Yb$_4$ZrN$_4$ (No. 166), (0001) surface by r²SCAN → electron work function 3.70 eV
La$_2$Ni$_5$P$_5$ (No. 139), (001) surface, spin polarization neglected by r²SCAN → electron work function 5.15 eV
KIr$_4$Al$_3$As (No. 129), (001) surface by r2SCAN+rVV10 → electron work function 1.80 eV
CsHf$_2$Ge$_2$S$_2$ (No. 139), (001) surface by r2SCAN+rVV10 → electron work function 2.30 eV
orthorhombic Fe$_3$B, (210) surface by r²SCAN → electron work function 3.74 eV
PrNiGe$_2$ (No. 63), (131) surface, spin polarization neglected by r²SCAN → electron work function 3.86 eV
Pd2Pt3Al2 (Ibam), (130) surface by r²SCAN → electron work function 5.02 eV
Zr$_5$Pt$_2$In$_4$ (No. 62), (210) surface by r²SCAN → electron work function 4.00 eV
ScAg$_3$Hg$_2$ (No. 189), (10$\bar{1}$3) surface by r²SCAN → electron work function 3.84 eV
In$_5$Te$_4$Se$_4$ (No. 10), (001) surface by r2SCAN+rVV10 → electron work function 4.86 eV
Ba2Pd9Hg (P-6m2), (11-20) surface by r2SCAN+rVV10 → electron work function 3.86 eV
VMo$_7$ (No. 123), (113) surface by r²SCAN → electron work function 4.30 eV